Crystal; Space group; Case; Method; Calculated electronic band gap [eV]
Be2CdZn2S5; R3m, rhombohedral; +3% biaxial strain in the (11-20) plane; AK13; 3.20
BaCaAg2Te2F2; P4mm, tetragonal; at 3 GPa; GGA-PBEsol; 1.48